First-principles data

- In2CrF6 [P-1], at 300 K: r2SCAN+U phonon thermal conductivity in the a direction inside one 100 nm grain 1.5 W m-1 K-1, lattice thermal conductivity κL of an individual 100 nm crystallite along the b axis 1.1 W m-1 K-1, c-axis lattice thermal conductivity of a single 100 nm grain 1.7 W m-1 K-1
- monoclinic C14H16Ag2F6N6O8S2 [C2/m]: r2SCAN+rVV10 (remark: without LO-TO splitting) top zone-centre optical mode 3663 cm⁻¹